{"compound": "exchange reaction Ga(CH3)3(g) + Al(CH3)2Cl(g) → Ga(CH3)2Cl(g) + Al(CH3)3(g)", "method": "PW6B95-D3(BJ)//ωB97X-D3(BJ)", "remark": "not checked against measurements", "enthalpy change of the reaction at 298 K [kJ/mol]": 20.7}
{"compound": "one Ag atom on free-standing monolayer 1H-MoS2 with one S vacancy in the top face, under 2% biaxial tensile strain", "system": "where it lands from above", "method": "r2SCAN+rVV10", "atoms-in-molecules (AIM) charge on Ag [e]": 0.10, "Hirshfeld magnetic moment of Ag [μ_B]": 0.06, "total magnetization [μ_B]": 1, "shortest Ag–Mo interatomic distance [Å]": 2.79}
{"compound": "α-Al2O3", "space_group": "R-3c", "system": "Zn on Al's site, charge -1, no free-carrier scattering, 1e20 defects/cm³", "method": "r2SCAN + T-matrix and Boltzmann transport", "remark": "this method missed its lab check on dopants that give free carriers; the defect's scattering is probably a little low", "average inverse relaxation time for phonon-defect scattering at 2 THz [ns⁻¹]": 0.36, "average inverse relaxation time for phonon-defect scattering at 3 THz [ns⁻¹]": 3.2, "average inverse relaxation time for phonon-defect scattering at 4 THz [ns⁻¹]": 44, "average inverse relaxation time for phonon-defect scattering at 6 THz [ns⁻¹]": 160, "average inverse relaxation time for phonon-defect scattering at 8 THz [ns⁻¹]": 85, "average inverse relaxation time for phonon-defect scattering at 12 THz [ns⁻¹]": 110}
{"compound": "the gas-phase dissociative ionization e⁻ + WH → W + H⁺ + 2 e⁻", "method": "r2SCAN-D4//ωB97X-D3(BJ)", "remark": "not checked against measurements; a ground state's spin is unsure", "thermochemical threshold at 0 K [eV]": 16.41}